DFT results

KHClI (space group Pm), neutral oxygen in an interstitial position, 32-atom supercell by mTASK => theoretical widest band gap in the vicinity of the Fermi level 4.186 eV, theoretical gap between the highest occupied and lowest unoccupied levels 4.186 eV
PNO (space group I212121) by DD-RSH-CAM => theoretical widest band gap in the vicinity of the Fermi level 8.771 eV, theoretical gap between the highest occupied and lowest unoccupied levels 8.771 eV
Cu3TaSe2Te2 (space group Cmm2), Zn substituting for Cu (site 2 of 2), 1 in 12 by HSE06 hybrid DFT => theoretical widest band gap in the vicinity of the Fermi level 1.805 eV, theoretical gap between the highest occupied and lowest unoccupied levels 0.000 eV
SnGe2Si7 (space group Imm2) by HSE06 hybrid DFT => theoretical widest band gap in the vicinity of the Fermi level 0.676 eV, theoretical gap between the highest occupied and lowest unoccupied levels 0.676 eV